Computed values

At the DFT (PBE) level, Cd substituting for In in CuPt-ordered InGaAs2 (R3m) (1 in 7) shows a lattice constant a of 4.204 Å, a lattice constant c of 20.86 Å, a mean distance from the doped site to its 4 nearest neighbours of 2.622 Å and a change in volume per atom of -0.331 %.

At the PBE+D3(BJ) level, YInTe2Cl2 (Pc, no. 7) shows a lattice constant a of 7.368 Å, a lattice constant b of 7.973 Å, a lattice constant c of 7.686 Å, a density of 4.407 g/cm³, a mean distance to the nearest neighbour of 2.678 Å and a β of the conventional cell of 117.8 °.